First-principles data

With RPBE+D3, we obtain for Mg4S3Te in No. 6 a calculated maximum gap around the Fermi energy of 2.250 eV and a calculated electronic gap between occupied and empty levels of 2.250 eV.